Calculated properties

compound & space group & system & functional & remark & result \\
\hline
Cu$_6$InSn & P$\bar{6}$m2 & (0001)-plane biaxial strain: -1.5% & DFT-PBEsol & - & density of states within about 0.2 eV of the Fermi level 0.299 states/eV per atom; energy relative to the unstrained cell 4.269 meV/atom; mean in-plane stress, positive in tension -2.802 GPa \\
Mo2STe3 & P3m1 & P3m1 order with 18% unlike pairs & MS1 & doubtful: it includes the strain energy of another functional's geometry & formation energy -0.4 eV per atom \\
Pt4AuCu5 & P4/mmm & - & MN12-SX & - & density of states within about 0.2 eV of the Fermi level 0.324 states/eV per atom \\
TlSb2 & P6/mmm & on the lattice of TlBi2 & DFT (LDA) & - & density of states within about 0.2 eV of the Fermi level 0.521 states/eV per atom \\
Sn3SeTe2 & C2/c & - & r2SCAN0 & - & theoretical band gap 0.4 eV \\
Sc$_2$In$_2$GaN$_5$ & R3m & - & DFT-HSE06 & - & theoretical band gap 2.1 eV \\
ZrB2C & R-3m & - & DFT (LDA) & without LO-TO splitting & highest zone-center phonon frequency 1419 cm⁻¹ \\
GeSi$_{10}$C$_5$ & P3m1 & pressure: 12 GPa & DFT-HSE06 & - & theoretical band gap 0.0 eV \\